ε-Mn(0001) slab, slab thickness = 4.0 Å by PBEsol (remark: doubtful) -> work function Φ 5.01 eV [observed: Mn (I-43m): work function = 3.91 eV (thermionic)]
Ti, film, in (11-20) orientation,, approx. thickness 9 Å, Al instead of the outermost Ti by PBEsol -> work function Φ 4.10 eV